First-principles data

GGA-PBEsol predicts that Ti2NbMoC3 [Cm] has a mean distance from the Mo site to its 4 nearest neighbours of 2.112 Å.